{"compound": "RhIn4", "space_group": "P4/mmm", "method": "r2SCAN meta-GGA", "intensity reflection coefficient at 450 nm [%]": 62, "intensity reflection coefficient at 550 nm [%]": 56, "intensity reflection coefficient at 633 nm [%]": 62, "intensity reflection coefficient at 650 nm [%]": 63}
{"compound": "Y2Ni3Ge2", "space_group": "#12", "method": "r2SCAN meta-GGA", "intensity reflection coefficient at 450 nm [%]": 43, "intensity reflection coefficient at 550 nm [%]": 53, "intensity reflection coefficient at 633 nm [%]": 50, "intensity reflection coefficient at 650 nm [%]": 51}
{"compound": "BaIrAl3", "space_group": "Imma", "method": "r2SCAN meta-GGA", "intensity reflection coefficient at 450 nm [%]": 50, "intensity reflection coefficient at 550 nm [%]": 48, "intensity reflection coefficient at 633 nm [%]": 48, "intensity reflection coefficient at 650 nm [%]": 48}
{"compound": "Sr2Au7Sn", "space_group": "#115", "method": "r2SCAN meta-GGA", "intensity reflection coefficient at 450 nm [%]": 44, "intensity reflection coefficient at 550 nm [%]": 60, "intensity reflection coefficient at 633 nm [%]": 61, "intensity reflection coefficient at 650 nm [%]": 61}
{"compound": "NiPdSi", "space_group": "#189", "method": "r2SCAN meta-GGA", "intensity reflection coefficient at 450 nm [%]": 51, "intensity reflection coefficient at 550 nm [%]": 47, "intensity reflection coefficient at 633 nm [%]": 55, "intensity reflection coefficient at 650 nm [%]": 57}
{"compound": "Ca2Pd3ZnGa4", "space_group": "#115", "method": "r2SCAN meta-GGA", "intensity reflection coefficient at 450 nm [%]": 63, "intensity reflection coefficient at 550 nm [%]": 67, "intensity reflection coefficient at 633 nm [%]": 77, "intensity reflection coefficient at 650 nm [%]": 78}
{"compound": "WAl6Ge", "space_group": "#200", "method": "r2SCAN meta-GGA", "intensity reflection coefficient at 450 nm [%]": 60, "intensity reflection coefficient at 550 nm [%]": 57, "intensity reflection coefficient at 633 nm [%]": 55, "intensity reflection coefficient at 650 nm [%]": 55}
{"compound": "Ag2GaAl2", "space_group": "P-3m1", "method": "r2SCAN meta-GGA", "intensity reflection coefficient at 450 nm [%]": 85, "intensity reflection coefficient at 550 nm [%]": 87, "intensity reflection coefficient at 633 nm [%]": 86, "intensity reflection coefficient at 650 nm [%]": 86}